Computed values

Crystal & Space group & Functional & Cell length a [Å] & c [Å] \\
\hline
Zr$_{3}$Mo$_{3}$Bi$_{2}$ & R32, no. 155 & DFT (PBE) & 7.659 & 9.405 \\